Calculated properties

TiMo₃As₄ (Pm), (101̄) facet
functional: r2SCAN
remark: on the first side of (10−1), O next to Ti, H to As and Ti
Ea(H₂O* dissociation, r2SCAN): 0.49 eV
ETS for H₂O dissociation in r2SCAN: -0.64 eV

Sc₂Co₃Ru (P6₃/mmc), (101̄0) facet
functional: r2SCAN
remark: on (10−10), O next to Sc, H to Co and Sc
Ea(H₂O* dissociation, r2SCAN): 0.22 eV
ETS for H₂O dissociation in r2SCAN: -0.773 eV